First-principles data

## MgO6Zn5 (Cm), +3.6% uniaxial strain along [001], other dimensions held
PBE results
mean distance to the nearest neighbour: 2.020 Å
shortest distance from O to its first shell of neighbours: 2.005 Å
longest distance from O to its first shell of neighbours: 2.044 Å

## BiSbSe3, 2D slab, -1% biaxial strain in its plane
PBEsol results
mean distance to the nearest neighbour: 2.835 Å
height between the outermost atoms: 6.989 Å
shortest distance from Se to its first shell of neighbours: 2.779 Å
longest distance from Se to its first shell of neighbours: 3.040 Å

## Bi2GeTe4, 2D slab
PBEsol results
mean distance to the nearest neighbour: 2.998 Å
height between the outermost atoms: 11.11 Å
lattice constant a: 4.256 Å
mean distance from the Bi site to its 6 nearest neighbours: 3.126 Å

## Co2NiSi6 (I4/mmm), +2% uniaxial strain along [100], other dimensions held
PBE results
mean distance to the nearest neighbour: 2.325 Å
shortest distance from Si to its first shell of neighbours: 2.309 Å
longest distance from Si to its first shell of neighbours: 2.369 Å

## Se2Ta, 2D slab, -0.75% uniaxial strain along a shortest lattice vector
PBE results
mean distance to the nearest neighbour: 2.610 Å
height between the outermost atoms: 3.360 Å
shortest distance from Se to its first shell of neighbours: 2.610 Å
longest distance from Se to its first shell of neighbours: 2.617 Å
transverse strain in the plane: 0.252 %

## La2O5Re (I4/m), -1.5% uniaxial strain along [110], other dimensions held
PBEsol results
mean distance to the nearest neighbour: 2.096 Å
shortest distance from O to its first shell of neighbours: 1.924 Å
longest distance from O to its first shell of neighbours: 2.386 Å

## ordered TiS1.5Se0.5 (P3m1), on the lattice of Mo2S3Se
PBE+D3(BJ) results
mean distance to the nearest neighbour: 2.411 Å
mean distance from the Ti site to its 6 nearest neighbours: 2.427 Å

## ZrGeSi4N8 (Pm), +3% uniaxial strain along [001], other dimensions held
PBE results
mean distance to the nearest neighbour: 1.790 Å
shortest distance from Ge to its first shell of neighbours: 1.896 Å
longest distance from Ge to its first shell of neighbours: 1.937 Å

## ordered Sn0.125Si0.375Ge0.5 (P-4m2), +1.6% uniaxial strain along [001], other dimensions held
PBE results
mean distance to the nearest neighbour: 2.480 Å
shortest distance from Ge to its first shell of neighbours: 2.453 Å
longest distance from Ge to its first shell of neighbours: 2.635 Å

## zinc-blende GaAs (F-43m), -3% uniaxial strain along [001], other dimensions held
PBE results
mean distance to the nearest neighbour: 2.473 Å
shortest distance from Ga to its first shell of neighbours: 2.473 Å
longest distance from Ga to its first shell of neighbours: 2.473 Å

## GaTe, 2D slab, on the lattice of GaSe
PBEsol results
mean distance to the nearest neighbour: 2.496 Å
height between the outermost atoms: 5.247 Å
mean distance from the Te site to its 3 nearest neighbours: 2.585 Å

## cubic perovskite O3SrTi, on the lattice of BaTiO3
PBEsol results
mean distance to the nearest neighbour: 2.157 Å
mean distance from the Sr site to its 12 nearest neighbours: 2.817 Å

## La3NbO14TaY3 (P1), +1.6% biaxial strain in the (001) plane, other dimensions held
PBEsol results
mean distance to the nearest neighbour: 2.112 Å
shortest distance from O to its first shell of neighbours: 1.947 Å
longest distance from O to its first shell of neighbours: 2.484 Å

## rock-salt InN (Fm-3m), +1.5% biaxial strain in the (001) plane, other dimensions held
PBE results
mean distance to the nearest neighbour: 2.354 Å
shortest distance from N to its first shell of neighbours: 2.354 Å
longest distance from N to its first shell of neighbours: 2.389 Å

## Pb4S5Sn (Immm), +6.75% shear strain between [100] and [001]
r2SCAN results
mean distance to the nearest neighbour: 2.859 Å
shortest distance from Pb to its first shell of neighbours: 2.871 Å
longest distance from Pb to its first shell of neighbours: 3.117 Å

## LuNi5 (P6/mmm), +2% uniaxial strain along [1-100], other dimensions held
PBE results
mean distance to the nearest neighbour: 2.490 Å
shortest distance from Lu to its first shell of neighbours: 2.811 Å
longest distance from Lu to its first shell of neighbours: 3.154 Å

## Al6PdZn (Pmmm), -3% uniaxial strain along [100], other dimensions held
PBEsol results
mean distance to the nearest neighbour: 2.691 Å
shortest distance from Pd to its first shell of neighbours: 2.661 Å
longest distance from Pd to its first shell of neighbours: 2.798 Å

## Ag3Cd3Sn2 (Pmm2), +2.25% shear strain between [001] and [100]
PBEsol results
mean distance to the nearest neighbour: 2.893 Å
shortest distance from Sn to its first shell of neighbours: 2.989 Å
longest distance from Sn to its first shell of neighbours: 3.462 Å

## ordered ReS1.25Se0.75 (Pm), -4.5% biaxial strain in the (001) plane, other dimensions held
PBE+D3(BJ) results
mean distance to the nearest neighbour: 2.406 Å
shortest distance from Re to its first shell of neighbours: 2.359 Å
longest distance from Re to its first shell of neighbours: 2.915 Å

## ordered CsCl0.2Br0.8 (I4/m), +3% shear strain between [100] and [001]
PBEsol results
mean distance to the nearest neighbour: 3.516 Å
shortest distance from Cs to its first shell of neighbours: 3.475 Å
longest distance from Cs to its first shell of neighbours: 3.624 Å

## ordered MoReS2.5Se1.5 (Cm), +3.6% biaxial strain in the (100) plane, other dimensions held
PBE+D3(BJ) results
mean distance to the nearest neighbour: 2.434 Å
shortest distance from Se to its first shell of neighbours: 2.518 Å
longest distance from Se to its first shell of neighbours: 2.558 Å

## ordered Zr0.5Hf0.5Se2 (P4/mmm), on the lattice of ZrVSe4
PBEsol results
mean distance to the nearest neighbour: 2.737 Å
mean distance from the Hf site to its 8 nearest neighbours: 2.734 Å

## Co2NiPd (P2_1/m), +2% biaxial strain in the (100) plane, other dimensions held
PBEsol results
mean distance to the nearest neighbour: 2.465 Å
shortest distance from Ni to its first shell of neighbours: 2.511 Å
longest distance from Ni to its first shell of neighbours: 2.719 Å

## MnZn3 (P4/mmm), +1.6% biaxial strain in the (001) plane, other dimensions held
PBE results
mean distance to the nearest neighbour: 2.690 Å
shortest distance from Zn to its first shell of neighbours: 2.690 Å
longest distance from Zn to its first shell of neighbours: 2.786 Å

## MoP4TaV2 (P-6m2), -3% biaxial strain in the (0001) plane, other dimensions held
PBE results
mean distance to the nearest neighbour: 2.382 Å
shortest distance from Mo to its first shell of neighbours: 2.425 Å
longest distance from Mo to its first shell of neighbours: 2.427 Å

## ErNb (P-6m2), on the lattice of ErHf
PBEsol results
mean distance to the nearest neighbour: 3.225 Å
mean distance from the Nb site to its 12 nearest neighbours: 3.244 Å

## Hf2Se6Ti (R-3), +2.4% uniaxial strain along [11-20], other dimensions held
PBE+D3(BJ) results
mean distance to the nearest neighbour: 2.603 Å
shortest distance from Ti to its first shell of neighbours: 2.583 Å
longest distance from Ti to its first shell of neighbours: 2.599 Å

## Be2BiBr (P3m1), on the lattice of Be2BiI
PBE+D3(BJ) results
mean distance to the nearest neighbour: 2.446 Å
mean distance from the Br site to its 4 nearest neighbours: 2.722 Å

## PtSe4V (C2/m), -2.4% biaxial strain in the (100) plane, other dimensions held
PBE+D3(BJ) results
mean distance to the nearest neighbour: 2.487 Å
shortest distance from V to its first shell of neighbours: 2.481 Å
longest distance from V to its first shell of neighbours: 2.487 Å

## IrNiGeSi (Pm), -2.25% biaxial strain in the (001) plane, other dimensions held
PBEsol results
mean distance to the nearest neighbour: 2.323 Å
shortest distance from Ge to its first shell of neighbours: 2.332 Å
longest distance from Ge to its first shell of neighbours: 2.716 Å

## Se2Ti, 2D slab, +0.5% biaxial strain in its plane
PBE results
mean distance to the nearest neighbour: 2.568 Å
height between the outermost atoms: 3.086 Å
shortest distance from Ti to its first shell of neighbours: 2.568 Å
longest distance from Ti to its first shell of neighbours: 2.568 Å

## CdO4Sn3, 2D slab, +1% uniaxial strain in its plane, at right angles to a shortest lattice vector
PBEsol results
mean distance to the nearest neighbour: 2.210 Å
height between the outermost atoms: 2.240 Å
shortest distance from Cd to its first shell of neighbours: 2.190 Å
longest distance from Cd to its first shell of neighbours: 2.190 Å
transverse strain in the plane: -0.003 %